{"formula": "reaction RuCl4* + Al* → RuCl3* + AlCl* on the Ru(0001) surface", "xc": "optB88-vdW//rev-vdW-DF2", "remark": "the same calculation in rev-vdW-DF2 missed its lab check; further bonds break past the saddle", "energy barrier measured from the isolated adsorbed reactants [eV]": 0.28}
{"formula": "CO2 on Mo(110) with 10.7 preadsorbed O atoms per nm²", "case": "simulation cell of 1.12 nm² in the surface plane", "xc": "rev-vdW-DF2", "remark": "the layer has a lower arrangement that the search missed", "smallest bond length between C of the adsorbate and Mo of the surface [Å]": 2.18, "smallest bond length between O of the adsorbate and Mo of the surface [Å]": 2.19, "max. O-C bond length (adsorbate) [Å]": 1.32}
{"formula": "oxygen vacancy defect in an amorphous ZrO2 capacitor with top and bottom TiN(001) electrodes and 5.2 more oxygen atoms per nm²", "case": "in the a-ZrO2 dielectric, 7.8 Å from the terminating plane of the electrode at interface 1, first shell of 3 Zr, density per area 8.6×10¹³ cm⁻²", "xc": "LAK", "remark": "one site in one model; the defect moves or rebonds away from this site; includes another atom's leaving its site; includes a wider rearrangement of the stack; a lone defect's would differ; not checked against measurements", "E_f at the electrode's EF (O2 molecule reference) [eV]": 2.76, "ΔE for O scavenging from this site into an inner N site of the electrode, displaced N towards or into the interface (negative if favourable) [eV]": 2.80, "ΔE_scav for O from this site into a N vacancy already present in the electrode (< 0 favourable) [eV]": -1.86, "O transfer energy from this site to the nearer interface (negative = favourable) [eV]": 1.78}
{"formula": "Na–Te pair (neutral atoms, isolated)", "case": "b = 0 trajectory on the lowest electronic state found, as a function of relative translational energy", "xc": "scalar-relativistic CCSD(T)", "remark": "not checked against measurements", "apsis of the collision at 1000 eV [Å]": 0.517, "apsis of the collision at 3000 eV [Å]": 0.346}
{"formula": "a-Al2O3 slab with 7.2 surface OH per nm²", "case": "reaction [C6H6N]* + Mo(cht)(CO)3 → [C6H6N]Mo(cht)(CO)2* + CO (Mo(cht)(CO)3 = tricarbonyl(cycloheptatriene)molybdenum) at a full inhibitor layer of aniline (bound by aniline + OH* → C6H6N* + H2O; 4.5 per nm²), at a gas pressure of 10 Pa, in a 1.11 nm² simulation cell", "xc": "transition-state theory on r2SCAN+rVV10", "remark": "not checked against measurements; from a constrained structure, not a true saddle; one patch of a glass that a learned potential made; the final products' energy is unknown; the slab has a lower form; with estimated vibrations", "log10 of the net turnover frequency in s⁻¹ at 150 °C, neglecting competing reactions": -65.0, "log10 of the net turnover frequency in s⁻¹ at 250 °C, neglecting competing reactions": -53.0, "log10 of the net turnover frequency in s⁻¹ at 350 °C, neglecting competing reactions": -44.8}
{"formula": "fluorine-terminated silicon (110) with one Si-F bond per top-layer atom", "case": "etch step (*Si)(*SiF)SiF2 + HF(g) → (*SiF)SiF3 + *SiH (HF breaking the Si-Si back bond; once the site has reacted with 1 F2), periodic slab with a lateral area of 1.25 nm²", "xc": "transition-state theory on HSE06-D3(BJ)//r2SCAN+rVV10", "remark": "r2SCAN+rVV10 missed its lab check on barriers", "common logarithm of the rate in s⁻¹ per empty site for crossing the barrier from the gas at 1 Torr and 25 °C": -16.8, "common logarithm of the rate in s⁻¹ per empty site for crossing the barrier from the gas at 1 Torr and 250 °C": -8.6, "common logarithm of the rate in s⁻¹ per empty site for crossing the barrier from the gas at 1 Torr and 600 °C": -4.1, "log10(k/s⁻¹) for barrier crossing from the adsorbed state at 25 °C": -10.5, "log10(k/s⁻¹) for barrier crossing from the adsorbed state at 250 °C": -1.1}
{"formula": "InP (indium phosphide)", "case": "substitutional As on the In site, neutral charge state, defect density 1×10²⁰ cm⁻³", "xc": "HSE06 (partly with r2SCAN force constants) + T-matrix and Boltzmann transport", "remark": "the same calculation in r2SCAN missed its lab check; from a small supercell, whose images affect the defect strongly", "mean phonon relaxation rate due to defect scattering at 0.5 THz [ns⁻¹]": 0.80, "mean phonon relaxation rate due to defect scattering at 1 THz [ns⁻¹]": 28, "mean phonon relaxation rate due to defect scattering at 1.5 THz [ns⁻¹]": 170, "mean phonon relaxation rate due to defect scattering at 2 THz [ns⁻¹]": 58, "mean phonon relaxation rate due to defect scattering at 3 THz [ns⁻¹]": 61}
{"formula": "monoclinic HfO2", "sg": "P21/c", "case": "Te on O's site, on the O site with 3 Hf neighbours at a mean 2.08 Å, net spin 1 μB at charge +3 and 0 μB at charge +2, in a metastable form at charge +3", "xc": "DD-r2SCAN", "remark": "it has rearranged away from the named sites; one charge is never the lowest (negative U); such values missed their lab check", "photon energy of vertical emission on electron capture at charge +3, if radiative [eV]": 3.24, "vertical photoionisation energy for electron release from charge state +2 [eV]": 5.27}
{"formula": "clean RuAl(110) surface", "case": "surface Ru atom (bonded to 6 Al and 4 Ru, and to F of the adsorbate; level with the adsorbate-free surface's top heavy atom) beside reacted HF (split into F (on Al and Ru) and H (on Ru)), at a coverage of 1.00/nm²", "xc": "r2SCAN ΔSCF on r2SCAN+rVV10 geometries", "remark": "its lab check passed, but had no case like this; other products may be lower", "Ru 3d5/2 core-level shift with respect to the substrate line [eV]": -0.16, "Ru 3d5/2 initial-state shift vs. the substrate line [eV]": 0.00, "Ru 3d5/2 core-level shift from the substrate line (final-state part only) [eV]": -0.16}
{"formula": "interstitial H2O (molecular or as 2 OH) in a-In-Ga-Zn-O with In:Ga:Zn = 1:3:2", "case": "Fermi level at the conduction band minimum, against water vapour", "xc": "hybrid DFT (HSE06)", "remark": "a learned potential made the glass; not checked against measurements, and a related check on crystals missed; without dispersion", "standard deviation over sites beside voids of the formation energy (charge 0, as two hydroxyls) [eV]": 0.28, "standard deviation over sites beside voids of the formation energy (charge 0, as a whole molecule) [eV]": 0.20}
{"formula": "P21/c monoclinic phase of Hf0.5Zr0.5O2 with Sn dopants occupying 12.5% of cation sites", "case": "fully relaxed, single Hf14Zr14Sn4O64 SQS", "xc": "r2SCAN+rVV10", "Z*(Sn), mean [e]": 4.56, "Z*(Hf), mean [e]": 5.16, "Z*(Zr), mean [e]": 5.23, "Z*(O), mean [e]": -2.56}
{"formula": "gaseous RhCl(OH)⁻", "case": "triplet, anion of: chloro(hydroxo)rhodium", "xc": "r2SCAN-D4//ωB97X-D3(BJ)", "remark": "the singlet is spin-contaminated, so the true gap is probably about twice this", "singlet–triplet electronic energy gap (ES − ET) [eV]": 0.40}
{"formula": "amorphous porous organosilicate (SiCOH) with a 2:3 molar ratio of methyl groups to silicon (Si27C18O45H54 structural model)", "case": "one H2O molecule, site of lowest insertion energy in one supercell, nearest atom of the unperturbed glass 2.69 Å from its center, tightest contact H–O 1.99 Å, thermal motion neglected", "xc": "r2SCAN+rVV10", "remark": "the glass is a bond-switching model", "net AIM charge on the molecule [e]": -0.03, "maximum bond length in the molecule [Å]": 0.972, "greatest distance moved by any atom of the glass [Å]": 0.17, "glass strain energy [eV]": 0.04}
{"formula": "Ag16Ca6N", "sg": "Im-3m", "case": "r2SCAN-optimized geometry", "xc": "LAK + Boltzmann transport with a constant mean free path", "remark": "the same calculation in r2SCAN missed its lab check; the mean Hall coefficient's sign depends on the scattering that is assumed", "ordinary Hall coefficient R0 in the weak-field limit at 295 K (negative for electron-like carriers) [×10⁻¹⁰ m³/C]": 9.44}
{"formula": "gas-phase reaction WO2(NEt2)2 → WO2(NEt2) + NEt2", "xc": "ωB97M(2)//PBE0-D3(BJ)", "remark": "not checked against measurements", "BDE at 298 K [kJ/mol]": 375.6}
{"formula": "gaseous GeH3Me", "case": "name: methylgermane", "xc": "ωB97M-V without VV10//ωB97X-D3(BJ)", "dipole moment [D]": 0.69}
{"formula": "monoclinic ZrO2", "sg": "P21/c", "case": "Ir on Zr's site, in its lowest form at each charge", "xc": "DD-r2SCAN", "remark": "the spin is unsure; not checked against measurements", "ε(0/+) − Ev [eV]": 2.07, "pressure derivative of the (+1/0) level position above the valence-band maximum [meV/GPa]": 1, "pressure derivative of the (+1/0) level depth below the conduction-band minimum [meV/GPa]": 0}
{"formula": "gas-phase dissociation GaCl(NMe2)2 → GaCl(NMe2) + NMe2", "xc": "r2SCAN-D4//ωB97X-D3(BJ)", "remark": "not checked against measurements", "energy required to break the bond at T = 0 K [eV]": 2.82}
{"formula": "surface reaction CH2NH2* → CH2NH* + H* on the Si-terminated IrSi(011) surface (axes b < a < c)", "xc": "rev-vdW-DF2", "remark": "not checked against measurements", "reaction energy for separately adsorbed reactants and products [eV]": 0.12}
{"formula": "surface-bound SiH on (210)-oriented TiSi (silicon termination, axial lengths b < c < a)", "xc": "rev-vdW-DF2", "net Bader charge of the adsorbate [e]": -0.36, "Δφ on adsorption at 0.97 nm² per adsorbate [eV]": 0.09, "maximum harmonic vibrational wavenumber of the adsorbate [cm⁻¹]": 1699}
{"formula": "In-Ga-Zn oxide (amorphous, 5:1:3 metal atomic ratio)", "case": "Zn atom (bonded to 3 O; to 4 O without the defect; 1.81 Å from the defect) at an O vacancy (charge 0; the missing O was bonded to 1 Ga and 2 Zn; nearest metals Ga at 1.6 Å, Zn at 1.7 Å, Zn at 1.8 Å, In at 3.0 Å and Ga at 3.4 Å)", "xc": "DFT (r2SCAN)", "remark": "not checked against measurements; a learned potential made the glass; with the core hole its sign may differ", "Zn 1s binding energy shift in the initial-state approximation, relative to the Zn mean in the pristine film [eV]": 1.05, "initial-state ΔBE(Zn 1s) vs. the same atom without the defect [eV]": 0.81}
{"formula": "Ir (iridium)", "sg": "Fm-3m", "case": "Cr substituting for Ir at an intrinsic stacking fault (ISF) on (111)", "xc": "DFT (r2SCAN)", "μ(Cr) at the nearest site to the fault plane [Bohr magnetons]": 2.28, "m_Cr away from the fault (bulk-like site) [Bohr magnetons]": 2.22}
{"formula": "Si-rich a-SiN:H with 13 at.% H (Si52N56H16 model)", "case": "reaction Si-N + H2O → Si-OH + H-N of one molecule with one Si-N bond, one site selected as typical, initial bond length 1.75 Å, attacked Si linked to 1 H and 3 N, leaving-group N to 3 Si at 108° and 125° to the bond being broken", "xc": "r2SCAN+rVV10", "remark": "the glass is a bond-switching model; the attacked bond doesn't fully break", "computed Eg (Γ point, TS) [eV]": 2.44, "computed HOMO–LUMO gap of the product cell at Γ [eV]": 2.42}
{"formula": "gaseous AsH2(NMe2)", "case": "name: (dimethylamino)arsine", "xc": "CCSD(T)//ωB97X-D3(BJ)", "remark": "not checked against measurements; the ion is at best metastable", "EA_adiab [eV]": -0.72, "first VDE of the corresponding monoanion [eV]": 0.29}